Simulation summary

With r2SCAN+rVV10, we obtain for Rb₄Ce₃YSe₈ [R3̄m, No. 166] a formation energy of -2.02 eV per atom.

Calculations on Ga₂Al₅ [C2/c, No. 15] with r2SCAN yield a colour CIELAB (L*) of 97, a colour CIELAB (a*) of 0.00, a colour CIELAB (b*) of 0.00 and a colour CIELAB (C*) of 0.00.